Computed values

compound, system, functional, remark, "EB(Te 3d) − EB(Te 3d, perfect crystal) [eV]", initial-state Te 3d binding-energy shift with respect to the pristine crystal [eV], final-state contribution to the Te 3d core-level shift relative to the perfect crystal [eV]
cubic cadmium telluride, "vacancy on the tellurium sublattice, charge +2, atom: Te with 4 Cd at 2.76 to 2.88 Å, 4.7 Å from the defect", r²SCAN ΔSCF, "such values missed their lab check, which had only other elements", 0.59, 0.58, 0.01